DFT results

Compound & System & Theory & Remark & In 1s binding energy shift in the initial-state approximation, relative to the In mean in the pristine film [eV] & In 1s binding energy shift in the initial-state approximation, relative to the same atom without the defect [eV] \\
\hline
low-density amorphous InGaZnO₄ (4.75 g/cm³) & In atom (with a share of the trapped electrons; neighbours O at 2.08, 2.11, 2.14 and 2.15 Å; nearest metal In at 2.96 Å; 1.88 Å from the defect) at an O vacancy (charge 0; the missing O was bonded to 3 In; nearest metals In at 1.7 Å, In at 1.9 Å, In at 2.0 Å, Zn at 3.1 Å and Zn at 3.4 Å) & DFT-r2SCAN & not checked against measurements; a learned potential made the glass; with the core hole its sign may differ & -0.01 & 0.55 \\